formula & space group & system & functional & remark & result \\
\hline
Ca1 Mg3 O12 Si4 & C2 & - & r²SCAN & signs depend on the cell's orientation & piezoelectric stress coefficient (e34) -0.08 C/m²; piezoelectric stress coefficient (e36) -0.01 C/m² \\
Cu4HfTe4 & I-42m & at 300 K & r²SCAN+rVV10 & - & cubic forces at classical thermal displacements percent of harmonic 19; four phonon percent of heat carrying phonons scattering 9; tunnelling percent of conductivity 2 \\
shirokshinite (KNaMg₂Si₄O₁₀F₂) & - & mobile holes (h⁺) & r²SCAN + spin-orbit coupling & The holes are so heavy that they may hop rather than move in bands, which the calculation assumes & Seebeck coefficient at 900 K (doping 1e+18 per cm³) 857 μV/K; Seebeck coefficient at 900 K (doping 1e+19 per cm³) 659 μV/K; Seebeck coefficient at 900 K (doping 1e+20 per cm³) 461 μV/K; Seebeck coefficient at 900 K (doping 1e+21 per cm³) 266 μV/K \\
potassium copper fluoride (KCuF₃) & P4/mbm & - & r²SCAN & - & vibrational free energy (50 K) 41 meV/atom; vibrational free energy (100 K) 38 meV/atom; vibrational free energy (200 K) 23 meV/atom; vibrational free energy (298 K) -3 meV/atom; vibrational free energy (600 K) -121 meV/atom; vibrational free energy (1000 K) -336 meV/atom \\
fergusonite lutetium tantalate & C2/c & - & r²SCAN & - & mean phonon frequency (Lu) 132 cm-1; mean phonon frequency (Ta) 186 cm-1; mean phonon frequency (O) 464 cm-1 \\
S6 Sn1 Ta3 & P6₃/mcm & - & r²SCAN & - & plasma energy 2.4 eV; root mean square Fermi speed 0.43 ×10⁶ m/s; states of both spins at Fermi level 0.25 per eV per atom; electron phonon coupling lambda 0.38; transport electron phonon coupling 0.36; phonon energy below which half of the transport coupling lies 14 meV \\
Sb(SeO3)F & P21/m & holes & HSE06 + spin-orbit coupling & - & Seebeck coefficient at 300 K (doping 1e+18 per cm³) 630 μV/K; Seebeck coefficient at 300 K (doping 1e+19 per cm³) 433 μV/K; Seebeck coefficient at 300 K (doping 1e+20 per cm³) 244 μV/K; Seebeck coefficient at 300 K (doping 1e+21 per cm³) 110 μV/K \\
As1 Cd1 Ge1 P1 & I2₁2₁2₁ & n-type carriers & HSE06 + spin-orbit coupling & - & highest power factor over relaxation time (with a coefficient of at least 100 microvolt per K, 300 K) 1.1 ×10¹⁰ W/(m K² s); highest power factor over relaxation time (with a coefficient of at least 100 microvolt per K, 600 K) 2.9 ×10¹⁰ W/(m K² s) \\